Simulation summary

r2SCAN+rVV10 predicts that Bi2Sn3I6 in R-3m has a calculated energy band gap of 0.44 eV.

r2SCAN+rVV10 predicts that Cs2TlTaS4 in Cmc21 has a net magnetization of 0.00 μ_B/atom.

PBE gives B6Co9Pr2 in R-3m (remark: 4f moments left out) a net magnetization of 0.00 μ_B/atom.

r2SCAN predicts that ReSiB in Pnma has a formation enthalpy of -0.35 eV per atom.

r2SCAN+U predicts that Br6CrCu4Te in I-4m2 has a mean atomic volume of 29.3 Å³ per atom.

r2SCAN+U gives GaLiO2 in Cmc21 a calculated direct gap E_g^dir of 4.83 eV. Experimentally, GaLiO2 (orthorhombic, Pna21) has a band gap of 5.6 eV.

PBE predicts that Cs2KSb in Cmcm has a mean atomic volume of 56.3 Å³ per atom.

r2SCAN gives FeZnSb in F-43m a site magnetic moment (max.) of 2.52 μB, a saturation magnetization of 0.00 T, a magnitude of the spin polarisation P at the Fermi energy of 0.0 % and a ferromagnetic stabilization energy relative to the lowest competing magnetic order of -67.6 meV per magnetic atom.

HSE06 gives BCa2N5 in C2/m a calculated energy band gap of 3.91 eV.

r2SCAN predicts that P2SrZn2 in Pnma has a formation enthalpy of -0.82 eV per atom.

r2SCAN predicts that YFeCo3B in P6/mmm has a net magnetization of 0.00 μ_B/atom. Measurements on it find a saturation moment per atom of 0.717 μB.

PBEsol, quasi-harmonic to first order predicts that Li6Mg4O7 in R-3m has a direction-averaged linear CTE at 300 K from PBEsol of 16.1 10⁻⁶/K, an average linear thermal expansion coefficient from 300 to 1000 K calculated with PBEsol of 19.7 10⁻⁶/K and a PBEsol Grüneisen parameter γ at 300 K of 1.51.